Formula	System	Method	Remark	Result
amorphous SiO2 with 4.1 OH per nm²	etch step (*O)3SiF + CHF3(g) → (*O)2SiF2 + *OCHF2 (CHF3 breaking the Si-O back bond), at the Si that starts bonded to F at 1.58, O at 1.60, O at 1.61 and O at 1.63 Å, whose 1.63 Å bond breaks, 1.45 nm² cell	HSE06-D3(BJ)//r²SCAN+rVV10	one patch of a glass that a learned potential made; one site of one small amorphous model; the reference surface relaxed to a lower form; the saddle may be that of another motion; the surface is metastable, as it has a lower form	calculated gap of the thin slab with its surface states (at the transition state) 3.45 eV
bare Si(100), with buckled dimers (p(2×2))	reaction SiCl4 → SiCl3* + Cl* (dissociative adsorption), simulation cell of area 1.18 nm²	r²SCAN+rVV10	its k-points omit Γ, so the gap may be too wide	calculated gap of the thin slab with its surface states (before the step) 0.44 eV; calculated gap of the thin slab with its surface states (at the transition state) 0.48 eV; calculated gap of the thin slab with its surface states (with the products adsorbed) 0.35 eV
amorphous Si3N4 surface terminated with 4.3 NH2 and 4.3 NH per nm²	etch step (*N)3SiF + HCl(g) → (*N)2SiClF + *NH (HCl breaking the Si-N back bond), reacting Si: initial d(Si-F) = 1.61 Å, d(Si-N) = 1.74, 1.74, 1.75 Å, 1.74 Å bond broken, 1.16 nm² supercell	r²SCAN+rVV10	its edge-sharing tetrahedra may be unusually reactive; one patch of a glass that a learned potential made; one site of one small amorphous model; the surface is metastable, as it has a lower form	calculated gap of the thin slab with its surface states (with the products adsorbed) 4.00 eV
clean rutile GeO2(110) surface	etch step HCl(g) → Cl (on 1 Ge) + H (on 1 O) (HCl splitting its H-Cl bond, starting over Ge and O), in-plane cell area of 1.07 nm²	HSE06-D3(BJ)//r²SCAN+rVV10	sensitive to the slab's thickness	calculated gap of the thin slab with its surface states (before the step) 3.49 eV; highest occupied level of the slab (before the step, relative to vacuum) -9.17 eV; lowest unoccupied level of the slab (before the step, relative to vacuum) -5.68 eV; calculated gap of the thin slab with its surface states (with the products adsorbed) 3.54 eV
clean Si(001)-2×1, calculated in a cell of four dimers	neutral Ge atom on Si's site, simulation cell of area 1.18 nm²	HSE06-D3(BJ)//r²SCAN+rVV10	its k-points omit Γ, so the gap may be too wide	calculated gap of the thin slab with its surface states (with Ge in the third atomic layer (between the dimer rows)) 0.83 eV; highest occupied level of the slab (with Ge in the third atomic layer (between the dimer rows), relative to vacuum) -5.49 eV; lowest unoccupied level of the slab (with Ge in the third atomic layer (between the dimer rows), relative to vacuum) -4.66 eV; calculated gap of the thin slab with its surface states (with Ge in the third atomic layer (under a dimer row)) 0.81 eV; highest occupied level of the slab (with Ge in the third atomic layer (under a dimer row), relative to vacuum) -5.47 eV; lowest unoccupied level of the slab (with Ge in the third atomic layer (under a dimer row), relative to vacuum) -4.66 eV